Simulation summary

(110)-oriented zinc-blende ScN surface, 8.6 Å slab / DFT-r2SCAN / computed min. direct gap: 2.105 eV [experiment: bulk ScN (rock-salt, Fm-3m): smallest direct gap 2.1 eV]
(100)-oriented GaAl4As5 surface [I-4], 18.0 Å slab / DFT-PBEsol / E_surf: 1.3 J m⁻²
WMoSi4 [P4/mmm], neutral Si-on-Mo antisite defect, 24-atom host supercell, chemical potentials taken from the elemental phases / DFT-r2SCAN (remark: doubtful: it includes the strain energy of another functional's geometry) / formation energy: 6.0 eV
(11-20)-oriented InGaPSb surface [R3m], 6.4 Å slab / DFT (LDA) (remark: doubtful: it includes the strain energy of another functional's geometry) / E_surf: 0.7 J m⁻²
(001)-oriented trirutile MgTa2O6 surface, 18.4 Å slab / DFT-PBEsol / E_surf: 2.2 J m⁻²
(11-20)-oriented AuCd surface [P-6m2], 7.6 Å slab / PBE+D3 (remark: doubtful: it includes the strain energy of another functional's geometry) / E_surf: 1.3 J m⁻²
MoS2 [Cm] / PBE+D3(BJ) / length of lattice vector a: 5.459 Å / unit-cell parameter b: 3.152 Å / unit-cell edge length c: 6.256 Å / density: 5.161 g/cc / average nearest-neighbor distance ⟨dNN⟩: 2.399 Å / average distance from S to its 3 nearest neighbors: 2.399 Å [experiment: MoS2 (hexagonal, molybdenite, P63/mmc): density 5.06 g/cm³ (288 K)]
Ta2TiC3 [Immm], (001) surface, 18.8 Å film / DFT-PBEsol / workfunction: 3.8 eV
BaSrF2Cl2 [Imma] / DFT (LDA) (remark: doubtful: it includes the strain energy of another functional's geometry) / alloy formation enthalpy from the P4/nmm parent compounds BaFCl and SrFCl: 14.51 meV atom⁻¹
GaAlO3 [R3c] / DFT-PBE / length of lattice vector a: 4.939 Å / unit-cell edge length c: 13.35 Å / density: 5.112 g/cc / average nearest-neighbor distance ⟨dNN⟩: 1.902 Å / shortest interatomic distance d_min: 1.894 Å
Si5Ge7N16 [P1], C substituting for N (site 10 of 16), 1 in 16 / DFT-r2SCAN / cell spin magnetic moment: 1 Bohr magnetons / largest atomic spin magnetic moment: 0.412 Bohr magnetons
CaCdF4 [R-3m] / PET-MAD-S 1.6 (machine-learned potential) / mean atomic volume: 13 Å3/atom
(11-20)-oriented TaNb3N4 surface [P-6m2], 4.5 Å slab / DFT-PBE / average nearest-neighbor distance ⟨dNN⟩: 2.032 Å / slab thickness d between the centres of the outermost atoms: 2.987 Å / shortest interatomic distance d_min: 1.993 Å
(110)-oriented Ni2ZnGa surface [P4/mmm], 10.1 Å slab / DFT-PBE (remark: doubtful: it includes the strain energy of another functional's geometry) / E_surf: 1.2 J m⁻²
SnSi4CGe4 [Imm2] / DFT-PBE / mean atomic volume: 21 Å3/atom
3R-MoTe2, 2D sheet, 2 layers thick / PBE0@PBE (remark: doubtful) / ionization potential (IP): 5.3 eV [experiment: MoTe2 (P63/mmc): ionisation energy 4.9 eV ((0001) face, photoemission)]